r2SCAN+rVV10 run on Si(100)-(2×1) surface with every surface dimer terminated by one H per atom, etch step (*Si)SiF3 + H2O(g) → *SiH + SiF3(OH)(g) (H2O breaking the last Si-Si back bond; once the site has reacted with 2 HF), 1.18 nm^2 surface supercell (remark: this method missed its lab check on barriers) finished: Ea from the adsorbed state = 1.47 eV, apparent activation barrier relative to the separated reactants = 1.21 eV, activation energy of the reverse reaction, measured from the adsorbed products = 2.71 eV, overall activation energy with desorption included, taken as the largest climb from any state to a later one = 1.47 eV
ωB97M-V//r2SCAN+rVV10 with a CCSD(T) cluster correction run on amorphous SiO2 (4.1 OH/nm²), etch step (*O)2SiF2 + HF(g) + HF(g) → (*O)SiF3 + *OH + HF(g) (HF breaking the Si-O back bond, with a second HF as the proton's relay), site with one Si atom initially bonded to two F (1.58, 1.58 Å) and two O (1.59, 1.61 Å), 1.45 nm² surface cell (remark: r2SCAN+rVV10 missed its lab check on barriers; one patch of a glass that a learned potential made; one site of one small amorphous model; the reference surface relaxed to a lower form; the surface is metastable, as it has a lower form) finished: Ea from the adsorbed state = 1.07 eV, apparent activation barrier relative to the separated reactants = 0.09 eV, activation energy of the reverse reaction, measured from the adsorbed products = 0.99 eV